Calculated properties

formula	system	theory	remark	result
amorphous InGaZnO4 of low density (4.75 g/cm³)	Ga atom (bonded to 4 O; 3.53 Å from the defect) at interstitial H (charge +1; as a hydroxyl; nearest metals In at 2.6 Å, In at 2.6 Å, Zn at 2.8 Å, In at 2.8 Å and Zn at 3.0 Å)	LAK on r²SCAN geometries	such values missed their lab check; a learned potential made the glass; the sign means little, as η is near 1	quadrupole coupling C_Q of ⁷¹Ga -11.8 MHz
amorphous In-Ga-Zn oxide (In:Ga:Zn = 3:1:1)	In atom (bonded to 5 O at 2.10 to 2.24 Å), defect-free, quenched sample 4	LAK on r²SCAN geometries	such values missed their lab check, which had only other elements; a learned potential made the glass	quadrupole coupling C_Q of ¹¹⁵In 166 MHz
Chevrel-phase LaMo<sub>6</sub>S<sub>8</sub>	r2SCAN-relaxed structure	HSE06 + Boltzmann transport with a constant mean free path	not checked against measurements	transverse orbital magnetoresistance Δρ/ρ (averaged over three axes, with field times mean free path at 100 T nm) 1.3 %; transverse orbital magnetoresistance Δρ/ρ (averaged over three axes, with field times mean free path at 1000 T nm) 31 %; longitudinal orbital magnetoresistance Δρ/ρ (averaged over three axes, with field times mean free path at 100 T nm) 0.52 %; longitudinal orbital magnetoresistance Δρ/ρ (averaged over three axes, with field times mean free path at 1000 T nm) 17 %
Li–Ca pair (neutral atoms, isolated)	lowest state found, E(AB) − E(A) − E(B)	scalar-relativistic PBE0	not checked against measurements	interaction energy (0.3 Å apart) 671.9 eV; interaction energy (0.35 Å apart) 470.6 eV; interaction energy (0.4 Å apart) 338.2 eV; interaction energy (0.45 Å apart) 249.8 eV; interaction energy (0.5 Å apart) 189.7 eV; interaction energy (0.6 Å apart) 118.5 eV
amorphous Al2O3 on amorphous InGaZn4O7	model's 51 O atoms bonded to three Al in the amorphous Al2O3 in a stack	PBEsol on HSE06 geometries	atoms' shifts narrowly missed their lab check; one small model of the interface; includes this model's interface dipole	mean initial-state O 1s binding-energy shift (relative to the mean line inside the amorphous InGaZn4O7) -0.80 eV; lowest initial-state O 1s binding-energy shift (relative to the mean line inside the amorphous InGaZn4O7) -1.89 eV; highest initial-state O 1s binding-energy shift (relative to the mean line inside the amorphous InGaZn4O7) 0.21 eV
hydroxylated (0001) surface of α-Al<sub>2</sub>O<sub>3</sub> with a bridging OH density of 15.3 nm⁻²	reaction O-H* + O-Zr(C5H5)(NMe2)2* → (O)2Zr(C5H5)(NMe2)* + HNMe2 (later ligand exchange; following O-H* + ZrCp(NMe2)3 → O-Zr(C5H5)(NMe2)2* + HNMe2; the grafted Zr is bonded to one O and two OH of the surface), lateral cell area of 1.37 nm²	ωB97M-V//r²SCAN+rVV10	not checked against measurements	reaction energy (to the separated products) 0.29 eV; reaction energy (to the separated products, at the best site found) 0.07 eV; reaction energy (to the adsorbed products, before desorption) -0.28 eV; desorption energy of the gaseous product 0.57 eV
c-BP	antimony at the boron position, q = +2, defect density 1×10²⁰ cm⁻³, RTA at 300 K, without phonon-carrier scattering	r²SCAN + T-matrix and Boltzmann transport	this method missed its lab check on dopants that give free carriers	phonon frequency (below which 50% of the heat is carried) 6.1 THz; phonon mean free path (below which 50% of the heat is carried) 86 nm
the gas-phase ion-pair formation e⁻ + W(NH2) → W⁺ + NH2⁻ + e⁻	-	ωB97M-V//ωB97X-D3(BJ)	not checked against measurements; a ground state's spin is unsure	thermochemical threshold energy at 0 K 10.87 eV
Sc interstitial in a-Al<sub>2</sub>O<sub>3</sub>	q = 0, average of the lowest-energy sites of the cells	r²SCAN	a learned potential made the glass; charge or spin leaves the guest in some cells	Bader charge of Sc 2.00 e; net spin moment 1 μB
Y-substituted polar orthorhombic ZrO<sub>2</sub> with Y on 12.5% of cation sites and 3.12% of the O sites vacant to compensate it	(111) thin film under 0% biaxial strain, one quasirandom Zr<sub>28</sub>Y<sub>4</sub>O<sub>62</sub> supercell	r²SCAN	not checked against measurements; a more distorted form of the stress-free polar phase is lower	lattice constant a 5.294 Å; lattice constant b 5.118 Å; lattice constant c 5.173 Å
amorphous SiO2 with 4.1 OH per nm²	tetrakis(ethylmethylamido)hafnium adsorbed on a full inhibitor layer of (dimethylamino)trimethylsilane (bound by SiMe3(NMe2) + H* → SiC3H9* + C2H7N; 2.8 per nm²), less one molecule per cell,, 1.45 nm² cell	transition-state theory on rev-vdW-DF2//r²SCAN+rVV10	not checked against measurements; one patch of a glass that a learned potential made; the slab has a lower form; with estimated vibrations	log10 of the rate constant of molecular desorption in s⁻¹ (150 °C) 12.8
CH<sub>3</sub>C(CH<sub>3</sub>)NH(a) → CH<sub>3</sub>C(CH<sub>3</sub>)N(a) + H(a) on the Mo(111) facet	-	r²SCAN+rVV10//rev-vdW-DF2	not checked against measurements	reaction energy (each species adsorbed separately) -0.42 eV